Calculated properties

compound & case & theory & Bader charge of Zn [e] & μ_Zn (Hirshfeld) [μB] & net magnetic moment (spin) [μB] & minimum Zn–Ga distance [Å] \\
\hline
one Zn atom on free-standing monolayer GaS with one S vacancy in the upper face & where it lands from above & r2SCAN+rVV10 & 0.02 & 0.00 & 0 & 3.74 \\